[r²SCAN+D3(BJ)] CuPN2 (I-42d), Ru substituting for Cu, 1 in 8: total spin magnetic moment of the cell = 3 μB, largest single-site spin moment (m_max) = 1.822 μB